Simulation summary

Within rigid-ion Morse (force field), ordered Ge0.5Si0.5O2 (Cmmm) (+2% uniaxial deformation along [001]) is found to have a cell volume per atom of 8.9 Å3/atom.
Within r²SCAN, Pt2Ni6GeSi7 (Pm) (-3% biaxial strain in the (001) plane) is found to have a cell volume per atom of 12.5 Å3/atom.